Calculated properties

compound & system & method & remark & Mo 3d5/2 BE (vs. E$_F$, one-point calibration to experiment) [eV] & Mo 3d5/2 CLS relative to the substrate component [eV] \\
\hline
Mo(110) with half a monolayer of O adsorbed at three-fold hollows in a (2×1) pattern & surface Mo atom (bonded to 2 O and 10 Mo, and to Ru of the adsorbate; 1.2 Å below the adsorbate-free surface's top heavy atom) beside reacted (benzene)(1,3-cyclohexadiene)ruthenium (split into C6H8Ru (on Mo and O) and C6H6 (with no bond to the surface)), coverage 0.89 per nm² & PBEsol ΔSCF on r2SCAN+rVV10 geometries & its lab check passed, but had no case like this; other products may be lower & 228.18 & 0.29 \\